DFT results

| Crystal | Symmetry | Theory | Permittivity at 633 nm (ε1) | Permittivity at 633 nm (ε2) |
|---|---|---|---|---|
| GaPdMg3 | Pmmn | r2SCAN | -16 | 24 |